Simulation summary

- Σ5 (210)[001] symmetric tilt grain boundary in fcc Al, loading along the GB normal at 0 K, no Poisson relaxation, 32-site bicrystal cell, narrowest dimension 4.0 Å, GB separation 15 Å, cutoff 450 eV, strain from clean bicrystal length L_0, σ > 0 in tension: DFT (r2SCAN) (remark: not fully relaxed) normal stress (at 18% strain) 6.5 GPa
- the Σ7 (321)[-111] symmetric tilt grain boundary in bcc W, pulled along its normal at 0 K with the lateral lattice held, 60-site bicrystal 5.5 Å across at its narrowest with boundaries 13 Å apart, 520 eV cutoff, strain counted from the clean bicrystal's length, tension positive: RPBE (remark: not fully relaxed) normal stress (at 11.25% strain) 20.1 GPa, normal stress (at 12% strain) 17.5 GPa
- interstitially O-doped Σ9 (114)[1-10] symmetric tilt GB of bcc Mo, areal density of 1 O per 0.21 nm² of interface, extension normal to the interface at 0 K, in-plane cell vectors frozen, 36-site bicrystal, minimum width 4.5 Å, interfaces 14 Å apart, strain relative to the O-free bicrystal length, tensile stress positive: DFT (r2SCAN) (remark: not fully relaxed) normal stress (at 15% strain) 15.1 GPa
- fcc Cu bicrystal with substitutional Bi at its Σ5 (210)[001] symmetric tilt boundary, areal density of 1 Bi per 0.14 nm² of interface, extension normal to the interface at 0 K, in-plane cell vectors frozen, 30-site bicrystal, minimum width 3.6 Å, interfaces 12 Å apart, strain relative to the Bi-free bicrystal length, tensile stress positive: DFT (r2SCAN) normal stress (at 18% strain) 9.8 GPa, normal stress (at 19.5% strain) 10.6 GPa